At the PBEsol level, PdNi₂Si₃ (space group P4mm, #99) (remark: doubtful: it includes the strain energy of another functional's geometry) shows a formation energy per atom of -0.50 eV per atom. According to revPBE, LiMnNbO₄ (space group Imma, #74) (remark: not the ground state; doubtful) has a formation energy per atom of -2.15 eV per atom.